## monoclinic P21/c ZrO$_2$ with 6.25% cation-site Y doping and 1.56% of O sites vacant for charge compensation, epitaxially strained to the (001) plane of the polar phase at +3% biaxial strain, in its own lowest-energy orientation, single Zr$_{30}$Y$_2$O$_{63}$ SQS
r2SCAN+rVV10 results
mean Born effective charge of Y: 3.92 e
mean Born effective charge of Zr: 5.25 e
mean Born effective charge of O: -2.62 e

## Pca2₁ Hf$_{0.5}$Zr$_{0.5}$O$_2$ with Y on 12.5% and W on 6.25% of the cation sites, zero stress, one Hf$_{13}$Zr$_{13}$Y$_4$W$_2$O$_{64}$ special quasirandom structure (SQS)
r2SCAN+rVV10 results
mean Born effective charge of Y: 4.05 e
mean Born effective charge of Hf: 5.27 e
mean Born effective charge of Zr: 5.33 e
mean Born effective charge of W: 6.57 e
mean Born effective charge of O: -2.61 e

## monoclinic (P21/c) ZrO2 with Y on 12.5% of the cation sites, Ge on 6.25% of the cation sites and compensating vacancies on 3.12% of the O sites, stress-free, one quasi-random Zr26Y4Ge2O62 cell
r2SCAN+rVV10 results
mean Born effective charge of Y: 3.93 e
mean Born effective charge of Zr: 5.18 e
mean Born effective charge of Ge: 4.44 e
mean Born effective charge of O: -2.57 e

## polar Pca2₁ Hf$_{0.5}$Zr$_{0.5}$O$_2$ containing Y on 6.25% of cation sites together with compensating O-site vacancies on 1.56% of O sites, (111) film, -2% epitaxial strain, one Hf$_{15}$Zr$_{15}$Y$_2$O$_{63}$ SQS supercell
r2SCAN+rVV10 results
mean Born effective charge of Y: 3.99 e
mean Born effective charge of Hf: 5.21 e
mean Born effective charge of Zr: 5.30 e
mean Born effective charge of O: -2.63 e

## polar Pca2₁ Hf$_{0.5}$Zr$_{0.5}$O$_2$ containing Y on 12.5% of cation sites together with compensating O-site vacancies on 3.12% of O sites, (001) film, 0% epitaxial strain, one Hf$_{14}$Zr$_{14}$Y$_4$O$_{62}$ SQS supercell
r2SCAN+rVV10 results
mean Born effective charge of Y: 3.95 e
mean Born effective charge of Hf: 5.16 e
mean Born effective charge of Zr: 5.27 e
mean Born effective charge of O: -2.61 e

## polar orthorhombic (Pca21) ZrO2 with Y on 12.5% of the cation sites and compensating vacancies on 3.12% of the O sites, stress-free, one quasi-random Zr28Y4O62 cell
r2SCAN+rVV10 results
remark: a more distorted form of the stress-free polar phase is lower
mean Born effective charge of Y: 3.99 e
mean Born effective charge of Zr: 5.29 e
mean Born effective charge of O: -2.65 e

## ZrO$_2$ in the tetragonal P42/nmc structure with Y replacing 6.25% of the cations and F replacing 3.12% of the anions, zero stress, one Zr$_{30}$Y$_2$O$_{62}$F$_2$ special quasirandom structure (SQS)
r2SCAN+rVV10 results
mean Born effective charge of Y: 4.00 e
mean Born effective charge of Zr: 5.41 e
mean Born effective charge of O: -2.70 e
mean Born effective charge of F: -1.60 e

## tetragonal (P42/nmc) ZrO$_2$ co-doped with 3.12 at.% Y and 3.12 at.% Ta (cation basis), zero stress, one Zr$_{30}$YTaO$_{64}$ special quasirandom structure (SQS)
r2SCAN+rVV10 results
mean Born effective charge of Y: 4.01 e
mean Born effective charge of Zr: 5.45 e
mean Born effective charge of Ta: 6.14 e
mean Born effective charge of O: -2.71 e

## tetragonal (P42/nmc) ZrO$_2$ co-doped with 6.25 at.% Y and 6.25 at.% Ta (cation basis), zero stress, one Zr$_{28}$Y$_2$Ta$_2$O$_{64}$ special quasirandom structure (SQS)
r2SCAN+rVV10 results
mean Born effective charge of Y: 4.02 e
mean Born effective charge of Zr: 5.45 e
mean Born effective charge of Ta: 6.17 e
mean Born effective charge of O: -2.70 e

## tetragonal (P42/nmc) ZrO2 with Y on 12.5% of the cation sites and compensating vacancies on 3.12% of the O sites, with the dopants clustered on neighbouring sites, σ = 0, Zr$_{28}$Y$_4$O$_{62}$ supercell
r2SCAN+rVV10 results
mean Born effective charge of Y: 3.99 e
mean Born effective charge of Zr: 5.39 e
mean Born effective charge of O: -2.69 e

## Pca2₁ ZrO$_2$ with Y on 3.12% and V on 3.12% of the cation sites, zero stress, one Zr$_{30}$YVO$_{64}$ special quasirandom structure (SQS)
r2SCAN+rVV10 results
mean Born effective charge of Y: 4.07 e
mean Born effective charge of Zr: 5.39 e
mean Born effective charge of V: 5.69 e
mean Born effective charge of O: -2.68 e

## tetragonal (P42/nmc) Hf$_{0.5}$Zr$_{0.5}$O$_2$ co-doped with 12.5 at.% Y and 12.5 at.% Ta (cation basis), zero stress, one Hf$_{12}$Zr$_{12}$Y$_4$Ta$_4$O$_{64}$ special quasirandom structure (SQS)
r2SCAN+rVV10 results
mean Born effective charge of Y: 4.02 e
mean Born effective charge of Hf: 5.32 e
mean Born effective charge of Zr: 5.41 e
mean Born effective charge of Ta: 6.03 e
mean Born effective charge of O: -2.64 e

## monoclinic (P21/c) Hf0.5Zr0.5O2 with Y on 3.12% of the cation sites and Ta on 3.12% of the cation sites, stress-free, one quasi-random Hf15Zr15YTaO64 cell
r2SCAN+rVV10 results
mean Born effective charge of Y: 3.95 e
mean Born effective charge of Hf: 5.19 e
mean Born effective charge of Zr: 5.26 e
mean Born effective charge of Ta: 6.24 e
mean Born effective charge of O: -2.61 e

## yttrium- and titanium-doped Pca2_1 ZrO$_2$ with the two dopants on 12.5% and 6.25% of the cation sites respectively and 3.12% of the O sites vacant for charge compensation, zero stress, one Zr$_{26}$Y$_4$Ti$_2$O$_{62}$ special quasirandom structure (SQS)
r2SCAN+rVV10 results
remark: the polar phase is strongly distorted
mean Born effective charge of Y: 4.03 e
mean Born effective charge of Zr: 5.33 e
mean Born effective charge of Ti: 4.91 e
mean Born effective charge of O: -2.65 e

## monoclinic (P21/c) Hf0.5Zr0.5O2 with Y on 6.25% of the cation sites and Ta on 6.25% of the cation sites, clamped to the polar phase's (001) plane at -2% biaxial strain, in its own lowest orientation, one quasi-random Hf14Zr14Y2Ta2O64 cell
r2SCAN+rVV10 results
mean Born effective charge of Y: 3.99 e
mean Born effective charge of Hf: 5.20 e
mean Born effective charge of Zr: 5.28 e
mean Born effective charge of Ta: 6.27 e
mean Born effective charge of O: -2.61 e

## yttrium- and scandium-doped Pca2_1 Hf$_{0.5}$Zr$_{0.5}$O$_2$ with the two dopants on 3.12% and 3.12% of the cation sites respectively and 1.56% of the O sites vacant for charge compensation, zero stress, one Hf$_{15}$Zr$_{15}$YScO$_{63}$ special quasirandom structure (SQS)
r2SCAN+rVV10 results
mean Born effective charge of Y: 3.99 e
mean Born effective charge of Hf: 5.21 e
mean Born effective charge of Zr: 5.30 e
mean Born effective charge of Sc: 3.83 e
mean Born effective charge of O: -2.63 e